DFT results

compound & symmetry & system & theory & calculated electronic band gap [eV] \\
\hline
hexagonal Cd$_{4}$ZnGaN$_{2}$ (cadmium zinc gallium nitride) & P$\bar{6}$m2, #187 & cell parameters taken from Co$_{4}$ZnGaN$_{2}$ & PBEsol & 0.00 \\
orthorhombic In$_{2}$AgP (indium silver phosphide) & Cmcm, #63 & cell parameters taken from Na$_{2}$AgP & HSE06 & 0.00 \\